* Pd₃Cd (Pm3̄m, No. 221): WC D(E) averaged from about 0.2 eV below to about 0.2 eV above EF 0.938 states/eV per atom
* Re₂SiGe (P2₁, No. 4): r2SCAN+SOC D(E) averaged from about 0.2 eV below to about 0.2 eV above EF 0.688 states/eV per atom
* Hf₄ScGaN₂ (P6̄m2, No. 187): DFT-PBEsol D(E) averaged from about 0.2 eV below to about 0.2 eV above EF 0.575 states/eV per atom
* Ba₂ZnAl (Imm2, No. 44), -2.25% biaxial strain parallel to (100), zero out-of-plane strain: N12 (remark: doubtful: the k-mesh, or the interpolation on it, may be too coarse) D(E) averaged from about 0.2 eV below to about 0.2 eV above EF 0.726 states/eV per atom, mean Fermi velocity ⟨vF⟩ 3.711 10⁵ m/s, strain energy per atom 8.156 meV/atom
* TaCo₂ (Fd3̄m, No. 227): AM05 D(E) averaged from about 0.2 eV below to about 0.2 eV above EF 1.399 states/eV per atom, DOS spin polarization near EF -15.71 %, maximum spin magnetic moment on a single atom 0.300 Bohr magnetons
* Li2AgSb (Amm2): DFT-r2SCAN D(E) averaged from about 0.2 eV below to about 0.2 eV above EF 0.216 states/eV per atom, mean Fermi velocity ⟨vF⟩ 3.394 10⁵ m/s
* AgRuNi2C (P4/mmm): AM05 D(E) averaged from about 0.2 eV below to about 0.2 eV above EF 1.139 states/eV per atom
* LaAu4Pb3 (P4/mmm): DFT-HSE06 (remark: doubtful) D(E) averaged from about 0.2 eV below to about 0.2 eV above EF 0.290 states/eV per atom